Calculated properties

[PET-OMat-S+D3(BJ) (machine-learned potential)] WTiLi2O6 (R3): volume = 10.1 A^3/atom
[PBEsol] ZnCd5Se5Te (Cm): effective mass of electrons = 0.05 m0
[PBEsol] ZnCd2MnO4 (P3m1): volume = 14.2 A^3/atom
[PBE+U] Ni5Eu2C3 (P4/mbm): volume = 13.9 A^3/atom
[PBE] ZrTaNb4N6 (P3m1), at 15 GPa: volume = 10.5 A^3/atom
[PBE] Al2ScLaO6 (P4/mmm): volume = 10.4 A^3/atom
[PBE] FeMo2Ge2 (Pnnm): largest local magnetic moment (spin contribution) = 0.000 μ_B
[PBEsol] PtS2, nanosheet, ε_biax = +2% in plane: mh* (harmonic average over directions) = 0.765 m0, strain-induced change in total energy = 9.268 meV per atom, mean normal membrane stress (tension positive) = 2.141 N/m
[rev-vdW-DF2] Sn2Ge2SeSTe2 (Pm), -3% (001) biaxial strain: longest center-to-vertex distance in the Sn coordination polyhedron = 2.927 Å, out-of-plane strain normal to (001) = 1.300 %
[GLLB-SC] MgCd2S3 (P3m1), +3.6% (0001) biaxial strain: mh* (harmonic average over directions) = 0.605 m0
[AM05] La2Pd3IrGe4 (P4mm): near-Fermi-level density of states (DOS, window half-width ≈ 0.2 eV) = 0.592 states/eV per atom
[PBE] AlGaIn2Sb4 (Pm): volume = 33.2 A^3/atom
[r2SCAN] CdAs2O6 (P-31m): effective mass of electrons = 0.28 m0
[SevenNet-0 (machine-learned potential)] Mg6S5Se (P3m1), +1% (10-10) biaxial strain: strain-induced change in total energy = 1.254 meV per atom, half-trace of the in-plane stress tensor (compression negative) = 0.846 GPa
[r2SCAN] In2Mn3Re3C2 (P-4m2) (remark: not the ground state): near-Fermi-level density of states (DOS, window half-width ≈ 0.2 eV) = 0.607 states/eV per atom, spin polarization P close to the Fermi level = -41.88 %, largest local magnetic moment (spin contribution) = 3.288 μ_B
[PBE] La4Se3S2O2 (Amm2), at 0.5 GPa: length of lattice vector a = 9.745 Å, lattice parameter b = 4.197 Å, c-axis lattice parameter = 13.74 Å, density = 5.252 g/cm^3, average nearest-neighbor distance = 2.568 Å, minimum first-shell distance around S = 2.614 Å